Calculations on titanium trisulfide (Cmcm) with PBEsol+DMFT yield a max. long-lived d moment (PM state) of 0.000 μB and an instantaneous d-shell moment (maximum over sites) of 1.455 μB.
Calculations on Ag₂NiGeSe₄ (Pmn2₁) with PBEsol+DMFT yield a max. long-lived d moment (PM state) of 0.447 μB, an instantaneous d-shell moment (maximum over sites) of 1.044 μB and a mass enhancement m*/m of 1.600.
With PBEsol+DMFT, we obtain for TaRuCu4 (F-43m) a max. long-lived d moment (PM state) of 0.110 μB, an instantaneous d-shell moment (maximum over sites) of 1.497 μB and a mass enhancement m*/m of 1.044.
With PBEsol+DMFT, we obtain for Mg2Sc3MnS8 (R-3m) a max. long-lived d moment (PM state) of 3.846 μB and an instantaneous d-shell moment (maximum over sites) of 3.984 μB.
Calculations on iron(II) titanate (Pnma) (in the unit cell of CdTiO₃) with PBEsol+DMFT yield a max. long-lived d moment (PM state) of 3.874 μB and an instantaneous d-shell moment (maximum over sites) of 3.892 μB.
Calculations on L12 VRh₃ ((111) biaxial strain, ε = +0.8%) with PBEsol+DMFT yield a max. long-lived d moment (PM state) of 0.150 μB, an instantaneous d-shell moment (maximum over sites) of 1.867 μB and a mass enhancement m*/m of 1.206.
With PBEsol+DMFT, we obtain for MgMnRu₂ (R3̄m) ((0001) biaxial strain, ε = -1.5%) a max. long-lived d moment (PM state) of 2.605 μB and an instantaneous d-shell moment (maximum over sites) of 3.028 μB.
Calculations on Sc4PdPtAl2 (Pmm2) with PBEsol+DMFT yield a max. long-lived d moment (PM state) of 0.009 μB, an instantaneous d-shell moment (maximum over sites) of 0.744 μB and a mass enhancement m*/m of 1.001.